First-principles data

formula; case; functional; remark; result
hydroxylated monoclinic HfO2 (-111) facet with 2.3 terminal OH and 2.3 μ-OH groups per nm²; "C atom (in C3H9HfNO; bonded to 3 H and C) of the adsorbed product of the step (O)2Hf(NEtMe)2* + H2O → (O)2Hf(NEtMe)(OH)* + HNEtMe (earlier: Hf(NEtMe)4 binds at O-H and loses NEtMe as HNEtMe, then the grafted group loses NEtMe as HNEtMe to another O-H), surface coverage 0.76 nm⁻²"; HSE06 ΔSCF on r2SCAN+rVV10 geometries; "not checked against measurements; the product may have lower forms"; C 1s XPS chemical shift with respect to C bonded to 3 H and one C in gaseous tetrakis(ethylmethylamido)hafnium 0.07 eV
hydroxylated α-cristobalite SiO2(101) (single silanols, 4.9 OH/nm²); "C atom (in C4H12NSi; bonded to 3 H and Si; one of 2 alike) of the adsorbed product of the step O-H* + SiMe2(NMe2)2 → O-SiMe2(NMe2)* + HNMe2, surface coverage 0.61 nm⁻²"; PBEsol ΔSCF on r2SCAN+rVV10 geometries; "not checked against measurements; the product may have lower forms"; change in C 1s binding energy from that of C bonded to one Si and 3 H in bis(dimethylamino)dimethylsilane vapour 0.46 eV
adsorbate-free Mo(110); "C atom (in C8H10O2Ru; bonded to 2 H, C and Ru; one of 2 alike) of reacted tricarbonyl(2,3-dimethylbutadiene)ruthenium (split into C8H10O2Ru (on Mo) and CO (on Mo)), surface coverage 0.89 nm⁻²"; RPBE ΔSCF on r2SCAN+rVV10 geometries; "not checked against measurements; other products may be lower"; core-level C 1s binding-energy shift (relative to C bonded to 2 H, C and Ru in gaseous Ru(dmbd)(CO)3, after adding the adsorbate-free surface's work function) -1.60 eV
clean NiSi(010) surface (indexed in Pnma with b as the shortest axis); "C atom (in C4H10Al; bonded to 2 H, C and Al) of reacted AlEt3 (split into C4H10Al (on Ni) and C2H5 (on Si)), surface coverage 0.89 nm⁻²"; r2SCAN ΔSCF on r2SCAN+rVV10 geometries; "not checked against measurements; the thin slab distorts; the surface is metastable, as it has a lower form; other products may be lower"; "core-level C 1s binding-energy shift (relative to C bonded to 2 H, C and Al in gaseous AlEt3, after adding the adsorbate-free surface's work function) -0.99 eV; initial-state part of the C 1s shift (relative to C bonded to 2 H, C and Al in gaseous AlEt3, after adding the adsorbate-free surface's work function) 0.89 eV; final-state (screening) part of the C 1s shift (relative to C bonded to 2 H, C and Al in gaseous AlEt3, after adding the adsorbate-free surface's work function) -1.88 eV"
bare (-111) surface of monoclinic ZrO2; C atom (bonded to H and 2 C) of intact adsorbed hexafluoroacetylacetone (enol), surface coverage 0.75 nm⁻²; r2SCAN ΔSCF on r2SCAN+rVV10 geometries; "not checked against measurements; at best metastable, as a reacted form is lower"; "ΔBE(C 1s) vs. C bonded to H and 2 C in Hhfac(g) -2.32 eV; initial-state part of the C 1s shift (relative to C bonded to H and 2 C in gaseous Hhfac) -0.82 eV; final-state (screening) part of the C 1s shift (relative to C bonded to H and 2 C in gaseous Hhfac) -1.50 eV"
clean (110) surface of NiAl; "C atom (bonded to H and 2 C, and to Ni of the surface; one of 2 alike) of intact adsorbed thiophene, surface coverage 1.08 nm⁻²"; RPBE ΔSCF on r2SCAN+rVV10 geometries; not checked against measurements; core-level C 1s binding-energy shift (relative to C bonded to H and 2 C in gaseous thiophene, after adding the adsorbate-free surface's work function) -1.33 eV
silicon (100) surface in the 2×1 reconstruction with one hydrogen atom bonded to each dimer atom; "C atom (in C4H12NSi; bonded to 3 H and C; one of 2 alike) of the adsorbed product of the step Si-H* + SiH2(NEt2)2 → Si-SiH2(NEt2)* + HNEt2, surface coverage 0.85 nm⁻²"; HSE06 ΔSCF on r2SCAN+rVV10 geometries; "not checked against measurements; the product may have lower forms"; core-level C 1s binding-energy shift (relative to C bonded to 3 H and C in gaseous SiH2(NEt2)2) -0.77 eV
adsorbate-free Ru(0001); "C atom (in C9H9O3Ru; bonded to 3 C and Ru, and to Ru of the surface) of the adsorbed product of the step Ru(dmbd)(CO)3 → C9H9O3Ru* + H* (Ru(dmbd)(CO)3 dissociates at a C-H bond of one of the diene's methyls; dmbd = 2,3-dimethylbutadiene), surface coverage 0.99 nm⁻²"; r2SCAN ΔSCF on r2SCAN+rVV10 geometries; "not checked against measurements; the product may have lower forms"; "core-level C 1s binding-energy shift (relative to C bonded to 3 C and Ru in gaseous Ru(dmbd)(CO)3, after adding the adsorbate-free surface's work function) -0.94 eV; initial-state part of the C 1s shift (relative to C bonded to 3 C and Ru in gaseous Ru(dmbd)(CO)3, after adding the adsorbate-free surface's work function) 1.41 eV; final-state (screening) part of the C 1s shift (relative to C bonded to 3 C and Ru in gaseous Ru(dmbd)(CO)3, after adding the adsorbate-free surface's work function) -2.35 eV"
adsorbate-free W(110); "C atom (bonded to 3 H and C; one of 2 alike) of intact adsorbed iPrOH, surface coverage 0.88 nm⁻²"; PBEsol ΔSCF on r2SCAN+rVV10 geometries; "not checked against measurements; the hole is probably overscreened in this small cell"; core-level C 1s binding-energy shift (relative to C bonded to 3 H and C in gaseous iPrOH, after adding the adsorbate-free surface's work function) -0.51 eV
clean (110) surface of RuAl; "C atom (in C5H5Mg; bonded to H, 2 C and Mg; one of 5 alike) of reacted MgCp2 (split into C5H5Mg (on Al and Ru) and C5H5 (on Ru)), surface coverage 1.00 nm⁻²"; RPBE ΔSCF on r2SCAN+rVV10 geometries; "not checked against measurements; other products may be lower; a charge-transfer final state, so the main line may lie higher"; core-level C 1s binding-energy shift (relative to C bonded to H, 2 C and Mg in gaseous MgCp2, after adding the adsorbate-free surface's work function) -1.05 eV
bare CoSi2(111), ending in a Si-Co-Si trilayer; C atom (bonded to 2 H and 2 C) of intact adsorbed EtCOOH, coverage 0.91 per nm²; r2SCAN ΔSCF on r2SCAN+rVV10 geometries; "not checked against measurements; at best metastable, as a reacted form is lower; the hole is probably overscreened in this small cell; a charge-transfer final state, so the main line may lie higher"; "core-level C 1s binding-energy shift (relative to C bonded to 2 H and 2 C in gaseous EtCOOH, after adding the adsorbate-free surface's work function) -0.01 eV; final-state (screening) part of the C 1s shift (relative to C bonded to 2 H and 2 C in gaseous EtCOOH, after adding the adsorbate-free surface's work function) -1.78 eV"
pristine (001) facet of C54-type TiSi2; "C atom (bonded to H and 2 C; one of 5 alike) of intact adsorbed aniline, surface coverage 0.64 nm⁻²"; RPBE ΔSCF on r2SCAN+rVV10 geometries; "not checked against measurements; the thin slab distorts; the surface is metastable, as it has a lower form; a bond of the surface opens"; C 1s XPS chemical shift, vacuum-referenced by adding the adsorbate-free surface's work function, with respect to C bound to H and 2 C in gas-phase aniline (1.39 and 1.40 Å from its heavy neighbours) -1.45 eV
hydroxylated alpha-phase Al2O3 (0001) with 15.3 × 10¹⁴ bridging OH groups per cm²; "C atom (in C4H12NSi; bonded to N and 3 C) of the adsorbed product of the step O-H* + SiH2(NHtBu)2 → O-SiH2(NHtBu)* + tBuNH2, surface coverage 0.73 nm⁻²"; r2SCAN ΔSCF on r2SCAN+rVV10 geometries; "not checked against measurements; the product may have lower forms"; "core-level C 1s binding-energy shift (relative to C bonded to N and 3 C in gaseous SiH2(NHtBu)2) -0.69 eV; initial-state part of the C 1s shift (relative to C bonded to N and 3 C in gaseous SiH2(NHtBu)2) -0.03 eV; final-state (screening) part of the C 1s shift (relative to C bonded to N and 3 C in gaseous SiH2(NHtBu)2) -0.66 eV"
bare Rh(111); "C atom (in CH3; bonded to 3 H, and to 3 Rh of the surface; one of 2 alike) of reacted InMe3 (split into CH3In (on Rh) and 2 × CH3 (on Rh)), coverage 1.01 per nm²"; PBEsol ΔSCF on r2SCAN+rVV10 geometries; "not checked against measurements; other products may be lower"; C 1s XPS chemical shift vs. gas-phase In(CH3)3 (C bonded to 3 H and In) after adding the surface's pre-adsorption work function 0.03 eV
adsorbate-free Ir(111); "C atom (bonded to H and 2 C, and to Ir of the surface; one of 4 alike) of intact adsorbed benzotriazole, surface coverage 0.98 nm⁻²"; RPBE ΔSCF on r2SCAN+rVV10 geometries; not checked against measurements; core-level C 1s binding-energy shift (relative to C bonded to H and 2 C in gaseous benzotriazole, 1.38 and 1.41 Å from its heavy neighbours, after adding the adsorbate-free surface's work function) -0.61 eV
bare Cu(111); "C atom (bonded to 2 F and C, and to Cu of the surface; one of 2 alike) of intact adsorbed hexafluorobutadiene, coverage 1.14 per nm²"; r2SCAN ΔSCF on r2SCAN+rVV10 geometries; not checked against measurements; "work-function-corrected C 1s BE shift (adsorbate-free surface Φ added) relative to C bonded to 2 F and C in gas-phase C4F6 -3.74 eV; C 1s core-level shift in the initial-state approximation (referenced to C bonded to 2 F and C in gas-phase C4F6, with the pre-adsorption work function added) -0.71 eV; final-state part of ΔBE(C 1s) vs. C bonded to 2 F and C in C4F6(g) (work function Φ of the adsorbate-free surface added) -3.03 eV"
non-crystalline Si3N4 functionalized with NH2 at 4.3 groups/nm² and NH at 4.3 groups/nm²; "C atom (in C9H10O2Ru; bonded to 3 H and C) of reacted RuCpEt(CO)2 (inserted into a surface Si-N bond), surface coverage 0.86 nm⁻²"; r2SCAN ΔSCF on r2SCAN+rVV10 geometries; "not checked against measurements; one small patch, and a learned potential made the glass; the surface is metastable, as it has a lower form; other products may be lower"; "core-level C 1s binding-energy shift (relative to C bonded to 3 H and C in gaseous RuCpEt(CO)2) -1.84 eV; initial-state part of the C 1s shift (relative to C bonded to 3 H and C in gaseous RuCpEt(CO)2) -0.93 eV; final-state (screening) part of the C 1s shift (relative to C bonded to 3 H and C in gaseous RuCpEt(CO)2) -0.91 eV"
adsorbate-free Co(0001); "C atom (in C10H9Ru; bonded to 2 C and Ru, and to 3 Co of the surface) of reacted RuCp2 (split into C10H9Ru (on Co) and H (on Co)), surface coverage 1.19 nm⁻²"; PBEsol ΔSCF on r2SCAN+rVV10 geometries; "not checked against measurements; other products may be lower"; binding-energy shift ΔEB of the C 1s level from that of C bound to H, 2 C and Ru in gaseous Cp2Ru after addition of the adsorbate-free surface's work function φ -0.63 eV
bare amorphous InGaZnO4; "C atom (bonded to 3 H and C; 0.2 Å above the adsorbate-free surface's top heavy atom; one of 2 alike) of intact adsorbed InEt3, coverage 0.86 per nm²"; PBEsol ΔSCF on r2SCAN+rVV10 geometries; "not checked against measurements; one small patch, and a learned potential made the glass; at best metastable, as a reacted form is lower"; core-level C 1s binding-energy shift (relative to C bonded to 3 H and C in gaseous InEt3) -0.20 eV